{"compound": "PtSe4Sn", "space_group": "No. 164", "system": "neutral V_Se (next to 3 Sn), 24-atom cell, from the pure elements", "method": "rev-vdW-DF2", "remark": "doubtful: it includes the strain energy of another functional's geometry", "formation energy E_f [eV]": 1.02}
{"compound": "Al3GaIn2N6", "space_group": "No. 156", "system": "Ge_N (site 6 of 6), 1 in 18", "method": "r2SCANh", "theoretical largest gap near EF [eV]": 0.755, "theoretical electronic gap between occupied and empty levels [eV]": 0.000, "M_tot per cell [Bohr magnetons]": 1, "maximum spin magnetic moment on a single atom [Bohr magnetons]": 0.213}
{"compound": "Co3Fe4Pd", "space_group": "No. 229", "system": "neutral Co_Pd, 32-atom cell", "method": "PBE", "DOS near EF (about ±0.4 eV) [states/eV per atom]": 0.886, "spin polarisation of the electronic states near the Fermi level [%]": -65.01, "M_tot per cell [Bohr magnetons]": 66.62, "maximum spin magnetic moment on a single atom [Bohr magnetons]": 2.680}
{"compound": "ordered Hf0.5Zr0.5O2", "space_group": "No. 12", "system": "Sb_Zr, 16.7% Sb", "method": "PBEsol", "M_tot per cell [Bohr magnetons]": 1, "maximum spin magnetic moment on a single atom [Bohr magnetons]": 0.480}
{"compound": "AsAuTe2(11-20) surface", "space_group": "No. 156", "system": "7.0 Å film", "method": "PBE", "electron affinity (EA) [eV]": 4.18}
{"compound": "MoSSe", "system": "P_S in a sheet, 8.33% P", "method": "PBE", "remark": "doubtful", "electron affinity (EA) [eV]": 5.48}
{"compound": "ordered Ge0.5Si0.5O2(010) surface", "space_group": "No. 65", "system": "6.2 Å film", "method": "LDA", "remark": "doubtful: it includes the strain energy of another functional's geometry", "surface energy per unit area [J m⁻²]": 1.20}
{"compound": "trigonal tellurium(0001) surface", "space_group": "No. 154", "system": "4.0 Å film", "method": "PBEsol", "surface energy per unit area [J m⁻²]": 0.62}
{"compound": "ordered InP0.4As0.2Sb0.4(11-20) surface", "space_group": "No. 160", "system": "8.7 Å film", "method": "HSEsol", "theoretical E_gap [eV]": 1.41}
{"compound": "tetragonal cesium superoxide", "method": "PBEsol", "a [Å]": 4.323, "unit-cell parameter c [Å]": 7.143, "mass density [g/cm^3]": 4.102, "average nearest-neighbor distance [Å]": 1.860, "separation of the closest pair of atoms [Å]": 1.339, "lab value": "a = 6.29 Å (CaC2 type, larger face-centred tetragonal cell), density 3.77 g/cm³ (292 K, pycnometry in toluene)"}
{"compound": "CoCu3", "space_group": "No. 221", "method": "PBEsol", "bulk modulus B0 [GPa]": 176}
{"compound": "B2 MnRh", "method": "PBE", "total magnetic moment per atom [μ_B/atom]": 2.02}